## a-Si2N2O (1.7 NH2 nm⁻², 3.4 OH nm⁻², 3.4 NH nm⁻²), etch step (*NH)2(*O)Si(OH) + HCl(g) → (*NH)(*O)SiCl(OH) + *NH2 (HCl breaking the Si-N back bond), at the Si atom initially bonded to two O (1.62, 1.66 Å) and two N (1.70, 1.73 Å), 1.73 Å bond cleaved, 1.18 nm² surface cell
r2SCAN+rVV10 results
remark: a proton is already shared or passed in the adsorbed state; one patch of a glass that a learned potential made; one site of one small amorphous model; the saddle covers only a later part of the step; the surface is metastable, as it has a lower form
ZPE correction to the activation energy from the adsorbed state: 0.07 eV

## Si0.5Ge0.5(100)-(2×1) with one F per dimer atom, etch step (*Ge)(*GeF)(*Si)SiF → the surface without it + SiF2(g) (SiF2 leaving, with its neighbour's F), initial Si site coordination: 1 F at 1.59 Å + 1 Si at 2.36 Å + 2 Ge at 2.39/2.47 Å, A_cell = 1.22 nm²
r2SCAN+rVV10 results
remark: one random arrangement of the alloy; the saddle covers only part of the step; the saddle may be that of another motion
zero-point correction to the activation barrier (from an intermediate): -0.08 eV

## monoclinic ZrO2(001) with a bridging hydroxyl coverage of 7.5 OH/nm², reaction O-Hf(NEtMe)3* + H2O → O-Hf(NEtMe)2(OH)* + HNEtMe (co-reactant's ligand exchange; following O-H* + Hf(NEtMe)4 → O-Hf(NEtMe)3* + HNEtMe; the grafted Hf is bonded to two O and one OH of the surface), 1.07 nm² surface cell
r2SCAN+rVV10 results
zero-point energy correction to the activation energy from the adsorbed state: -0.03 eV
ZPE correction to the transition state energy, referenced to the separated reactants: 0.08 eV
ZPE correction to the adsorption energy of the unreacted adsorbed state: 0.11 eV
zero-point vibrational contribution to the energy of reaction, from isolated reactants to isolated products: 0.08 eV

## clean InN(11-20) surface, reaction Ge (adatom) + In (top layer) → Ge (top layer) + In (adatom) (an adatom's exchange into the top layer), 1.40 nm² surface cell
r2SCAN+rVV10 results
E_ZPE(TS) − E_ZPE(initial state): -0.01 eV
zero-point energy correction to the reaction energy: 0.01 eV

## hydroxylated wurtzite ZnO(0001) with 5.6×10¹⁴ cm⁻² bridging OH groups, reaction O-H* + Hf(NEtMe)4 → O-Hf(NEtMe)3* + HNEtMe (first ligand exchange), 1.08 nm² surface cell
r2SCAN+rVV10 results
remark: crowded by its periodic images; other bonds change too; the polar slab has an unscreened field
ZPE(TS) − ZPE(initial state of the path): -0.10 eV
ZPE correction to the transition state energy, referenced to the separated reactants: -0.06 eV

## Cl-covered Re(0001) (1.0 Cl atoms per nm² on the terrace), etch step *Re + *Cl → ReCl(g) (the Re is an adatom, and takes Cl from the terrace), 1.05 nm² surface cell
r2SCAN+rVV10 results
ZPE(TS) − ZPE(IS): -0.02 eV

## hydrogen-terminated Si(001)-2×1 surface, in-plane strain −1.5% (positive = tensile), reaction GeH4(g) + H* → GeH3* + H2(g) (exchange with a surface group; the molecule's Ge atom gives one of its own H atoms to the leaving group, and takes the surface's) at a surface Si atom, 2.29 nm² surface cell
r2SCAN+rVV10 results
zero-point energy correction to the activation energy from the adsorbed state: -0.12 eV
ZPE correction to the transition state energy, referenced to the separated reactants: -0.09 eV
ZPE correction to the adsorption energy of the unreacted adsorbed state: 0.03 eV
zero-point vibrational contribution to the energy of reaction, from isolated reactants to isolated products: -0.11 eV

## otherwise clean Si(001)-2×1 with one C atom in the nearest top site of the same kind that isn't bonded to the site, reaction SiH2* → SiH* + H* (decomposition of an adsorbed fragment; the group's H moves to a surface Si atom that is two bonds from its site) bridging the two atoms of one dimer (Si and Si), 2.36 nm² surface cell
r2SCAN+rVV10 results
E_ZPE(TS) − E_ZPE(initial state): -0.10 eV